Computed values

Task: estimate the HSEsol result for the monoclinic TiPt2Zn2 (001) surface (C2/m) (film thickness 13.3 Å).
Answer: N(E) within ~0.2 eV of EF 0.284 states/eV per atom

Task: estimate the r2SCAN meta-GGA result for the tetragonal Ru3Pt5 (110) surface (P4/mmm) (film thickness 9.6 Å) (remark: doubtful).
Answer: N(E) within ~0.2 eV of EF 1.321 states/eV per atom